DFT results

monoclinic Cu2Al2SeS3 (C2, No. 5) was studied in PBEsol, where its hole mass (harmonic mean over directions) equals 0.532 m_e, its shear modulus (Hill average) equals 34.39 GPa, its Young's modulus (Hill average) equals 91.08 GPa, its Poisson's ratio (Hill average) equals 0.324 and its longitudinal speed of sound in a polycrystal equals 5.796 km/s.

rhombohedral ScSnSbTe4 (R3m, No. 160) was studied in rVV10, where its hole mass (harmonic mean over directions) equals 0.419 m_e, its shear modulus (Hill average) equals 21.19 GPa, its Young's modulus (Hill average) equals 53.45 GPa, its elastic constant C11 equals 68.62 GPa and its elastic constant C12 equals 21.52 GPa.

CaSnBr4 (C2/m) was studied in rVV10, where its hole mass (harmonic mean over directions) equals 0.657 m_e, its shear modulus (Hill average) equals 8.70 GPa, its Young's modulus (Hill average) equals 22.56 GPa and its Poisson's ratio (Hill average) equals 0.297.

Within r²SCAN+D3(BJ)-ATM, monoclinic RbAgZnS2 (C2/c, No. 15) is found to have a hole mass (harmonic mean over directions) of 0.441 m_e.

Within BEEF-vdW, monoclinic Sb4SSeTe4 (Pm, No. 6) (remark: doubtful) is found to have a hole mass (harmonic mean over directions) of 0.474 m_e.

Within r2SCAN, triclinic RbCdYBr3Cl3 (P1, No. 1) (remark: doubtful) is found to have a hole mass (harmonic mean over directions) of 2.740 m_e.

Within GLLB-SC, monoclinic CdZn2Te3 (Cc, No. 9) is found to have a hole mass (harmonic mean over directions) of 0.203 m_e.

Within PBEsol, ScGaAl2N4 (Cmmm) is found to have a hole mass (harmonic mean over directions) of 0.591 m_e, a shear modulus (Hill average) of 155.6 GPa, a Young's modulus (Hill average) of 383.5 GPa, a Poisson's ratio (Hill average) of 0.233 and a longitudinal speed of sound in a polycrystal of 9.475 km/s.

Within mBJ, rhombohedral Sr2AgSb (R-3m, No. 166) (remark: doubtful) is found to have a hole mass (harmonic mean over directions) of 0.103 m_e.

Within r2SCAN, trigonal Na4Se3S (P3m1, No. 156) is found to have a hole mass (harmonic mean over directions) of 0.765 m_e, a highest zone-centre vibration of the computed cell of 348.8 cm⁻¹ and an energy of mixing from NaSe and NaS in the P63/mmc structure of 6.411 meV/atom.

Within optPBE-vdW, monoclinic Zr2TiS3H3I3 (Cm, No. 8) is found to have a hole mass (harmonic mean over directions) of 1.226 m_e.

Ba3CaS4 (Cmmm) was studied in LDA (remark: doubtful), where its hole mass (harmonic mean over directions) equals 0.507 m_e.

monoclinic SnHfSi2O8 (P2/m, No. 10) was studied in r2SCAN, where its hole mass (harmonic mean over directions) equals 1.504 m_e.

K2Sr2AsP (P-4m2) was studied in PBEsol (remark: doubtful), where its hole mass (harmonic mean over directions) equals 1.243 m_e.

monoclinic Al2GaB2P5 (Cm, No. 8) was studied in PBEsol (remark: doubtful: the gap is so narrow that the bands may be inverted), where its hole mass (harmonic mean over directions) equals 0.426 m_e.

Within r2SCAN, rhombohedral Mg2LaTaO6 (R-3, No. 148) (remark: doubtful) is found to have a hole mass (harmonic mean over directions) of 2.713 m_e.

trigonal K4SeS3 (P3m1, No. 156) was studied in AM05, where its hole mass (harmonic mean over directions) equals 1.125 m_e and its energy of mixing from KS and KSe in the P63/mmc structure equals 5.753 meV/atom.

orthorhombic Fr2BiP2 (Fmmm, No. 69) was studied in r2SCAN, where its hole mass (harmonic mean over directions) equals 0.670 m_e.

monoclinic In2AlP2Sb (Cm, No. 8) was studied in HSE06 (remark: doubtful), where its hole mass (harmonic mean over directions) equals 0.405 m_e.

Within PBEsol, In2AlPSb2 (I-4m2) (on the lattice of In2GaPSb2) (remark: doubtful: the gap is so narrow that the bands may be inverted) is found to have a hole mass (harmonic mean over directions) of 0.064 m_e.

Within r2SCAN, rhombohedral AgRhS2 (R-3m, No. 166) is found to have a hole mass (harmonic mean over directions) of 0.923 m_e.

Within SG4, YInCO (R-3m) is found to have a hole mass (harmonic mean over directions) of 0.250 m_e.

K2ThSnSe2S2 (P2/m) was studied in HLE17 (remark: doubtful), where its hole mass (harmonic mean over directions) equals 0.801 m_e.

Within r²SCAN+D3(BJ)-ATM, monoclinic RbKAuAs (P2_1/m, No. 11) (remark: doubtful) is found to have a hole mass (harmonic mean over directions) of 1.786 m_e.